crystal & space group & system & functional & remark & result & measured \\
\hline
CsSbSe$_{4}$ & P$\bar{1}$ & - & DFT-HSE06 & - & computed band gap 1.7 eV & - \\
6H-gallium phosphide & - & - & TASK & - & computed excess of the least direct gap over the band gap in TASK 0.16 eV & - \\
BiCrMoO6 & Pna21 & - & r²SCAN+U & - & largest atomic moment 2.36 μB; magnetisation 0.00 T; lead of parallel spins over the best other order -4 meV per magnetic atom & - \\
Zn$_{3}$BeS$_{4}$ & P$\bar{4}$m2 & - & DFT-r2SCAN & - & computed band gap 3.2 eV & - \\
Ti2Ta3V3O16 & P-1 & - & DFT-r2SCAN & without LO-TO splitting & top optical phonon 852 cm⁻¹ & - \\
Ti$_{5}$NbC$_{6}$ & C2/m & - & DFT-r2SCAN & - & shear modulus 204 GPa; Young's modulus 490 GPa & - \\
K$_{3}$Bi$_{3}$Ti$_{4}$V$_{2}$O$_{18}$ & P2 & - & DFT-HSE06 & - & computed least direct gap 3.53 eV & - \\
La$_{3}$Cu$_{4}$ScO$_{8}$ & P6$_{3}$/mmc & - & DFT-HSE06 & - & computed band gap 3.6 eV & - \\
Zn$_{3}$Si$_{2}$As$_{6}$H$_{4}$ & I$\bar{4}$2d & - & evGW0 from r²SCAN & - & least direct gap by evGW0 2.64 eV & - \\
Na$_{2}$CaSi$_{4}$ & R$\bar{3}$m & - & r²SCAN+rVV10 & - & energy of formation -0.2 eV per atom & - \\
Mg$_{2}$SiSe$_{4}$ & I$\bar{4}$ & - & DFT-r2SCAN & - & electronic permittivity by r2SCAN 5.07 & - \\
MnAlAsSe & Pmm2 & - & DFT-HSE06 & - & computed band gap 2.3 eV & - \\
Si$_{2}$Te$_{3}$ (silicon telluride) & P$\bar{3}$1m & (0001) face & r²SCAN+rVV10 & - & surface energy 0.2 J/m² & - \\
La$_{6}$IrO$_{12}$ & R$\bar{3}$ & - & Boltzmann equation in r²SCAN & - & share of the lattice thermal conductivity that is tunnelling between modes at 300 K by the Boltzmann equation in r2SCAN 9.35 %; mean width of the phonons, as a share of their frequency, at 300 K by the Boltzmann equation in r2SCAN 2.47 % & - \\
rutile GeO2 & P42/mnm & - & DFT-r2SCAN & - & mean linear thermal expansion at 300 K in the full quasi-harmonic approximation by r2SCAN 5.4 10⁻⁶/K; share of the positive part of the expansion at 300 K that modes with a negative Grüneisen parameter cancel, by r2SCAN 1 %; ratio of the lattice thermal conductivity to the linear expansion at 300 K in r2SCAN 8.83 MW/m & linear thermal expansion coefficient 4.51 10⁻⁶/K (tetragonal, 300 K, directional average) \\
BaBi$_{2}$Si$_{3}$O$_{9}$(TeO$_{3}$) & P2$_{1}$3 & - & DFT-r2SCAN & - & shear modulus 52 GPa; Young's modulus 125 GPa & - \\